Calculations on Te incorporated on the Se sublattice (6-fold site) in Nb3Se4 (P6_3/m, #176) (1-in-24 replacement) with HSEsol yield a N(E) within ~0.4 eV of EF of 0.290 states/eV per atom.

With HSE06, we obtain for a neutral Pt vacancy (13-fold site) in Ba3Pt7B2 (C2/m, #12) (36-atom supercell, referenced to the pure elements) (remark: doubtful: it includes the strain energy of another functional's geometry) a formation enthalpy of 2.18 eV.

With LDA, we obtain for La2AsTe (R-3m, #166) a N(E) within ~0.2 eV of EF of 0.476 states/eV per atom and an average electron speed at the Fermi level of 4.990 10⁵ m/s.

With PBEsol, we obtain for Hg incorporated on the Au sublattice (12-fold site) in Au7Cu2 (P-62m, #189) (1-in-21 replacement) an energy of substitution of 0.08 eV.

Calculations on KSnFI2 (P2_1/m, #11) with r2SCAN+D3(BJ) yield a directionally averaged hole effective mass (harmonic mean) of 1.102 m0.

Calculations on a neutral Zn vacancy (site 1 of 3) in Cd3Zn3S5Se (P1) (24-atom cell, from the pure elements) with r2SCAN yield a formation enthalpy of 3.98 eV.

With PBEsol, we obtain for Zr incorporated on the Sr sublattice in cubic perovskite SrFeO3 (Pm-3m, #221) (25% Zr doping) a N(E) within ~0.4 eV of EF of 0.428 states/eV per atom, a spin polarization near the Fermi level of -48.27 %, a M_tot per cell of 12.48 μ_B and a maximum local spin moment of 2.530 μ_B.

With r2SCAN, we obtain for Pb incorporated on the Na sublattice (site 1 of 2) in Na2LiIrCl6 (R3, #146) (1-in-8 replacement) an a of 6.482 Å, a unit-cell parameter c of 20.00 Å, a mean dopant-site bond length (CN = 6) of 2.902 Å and a volume change per atom of 2.333 %.

Calculations on IrSnSe4 (C2/m) with rVV10 yield a mean atomic volume of 24.4 Å3/atom.

With HSE06, we obtain for the (100) surface of Ba2Sr6Ca (C2/m) (12.5 Å film) (remark: doubtful: it includes the strain energy of another functional's geometry) an E_surf of 0.39 J/m2.

Calculations on ordered Ba0.5Sr0.5IrO3 (P3m1, #156) with vdW-DF-cx (remark: doubtful: it includes the strain energy of another functional's geometry) yield an E_form of -1.87 eV/atom.

With HSE06, we obtain for the La6RuSn2 (10-10) surface (P-62m, #189) (film 14.5 angstroms in thickness) a computed electronic band gap of 0.00 eV.

With PBEsol, we obtain for La4RuCu3 (Pmm2, #25) a K0 of 58 GPa.

Calculations on the Pd2In3 (100) surface (P4/mbm, #127) (film 3.6 angstroms in thickness) with HSE06 (remark: doubtful) yield a N(E) within ~0.2 eV of EF of 0.464 states/eV per atom.

Calculations on Zn incorporated on the Hg sublattice (2-fold site) in Hg3PI3 (Pm, #6) (1-in-12 replacement) with r2SCAN yield an a of 7.425 Å, a b of 4.520 Å, a unit-cell parameter c of 7.569 Å, a mean shortest interatomic distance from the doping site of 2.358 Å and a volume change per atom of -0.682 %.

Calculations on ordered Mg0.5Zn0.5Se (Cm, #8) (biaxial ε∥ = +0.8% in (10-10) ∥ {211}_cubic) with HSE06 yield a computed largest gap near EF of 2.696 eV and a computed gap between the highest occupied and lowest unoccupied levels of 2.696 eV.